First-principles data

With HSE06 on r²SCAN geometries, we obtain for an In atom (neighbours O at 2.03, 2.09, 2.17, 2.18 and 2.21 Å; nearest metal In at 3.12 Å; 2.29 Å from the defect) at an O vacancy (charge +1; the missing O was bonded to 3 In; nearest metals In at 2.1 Å, In at 2.3 Å, In at 2.4 Å, Ga at 3.6 Å and Zn at 3.7 Å) in InGaZnO4 in a low-density amorphous state at 5.53 g/cm³ (remark: a learned potential made the glass; this form is never the stable one in HSE06) a local s spin magnetization inside the PAW sphere of 0.005 electrons, a p contribution to the atom's net spin in its projector augmented-wave (PAW) sphere of 0.001 electrons and a spin-up minus spin-down d occupation in the atom's PAW sphere of 0.001 electrons.

Calculations on the band of the bend of OH bonded to Si (the 3rd highest in wavenumber of 3 such; 3 modes per cell) at the reacting site before the step Hf-O-H* + HfCl4 → Hf-O-HfCl3* + HCl (earlier: HfCl4 binds at O-H and loses Cl as HCl, then H2O replaces the grafted group's Cl with OH, releasing HCl (three times)) on α-cristobalite SiO2(101) with 4.9 single silanols per nm² (1.6 nm² cell) with PBEsol (remark: not checked against measurements; less sure, as it couples to atoms that were held; rough, from few k-points) yield an infrared band strength per cell, summed over the two in-plane axes of 91 km/mol.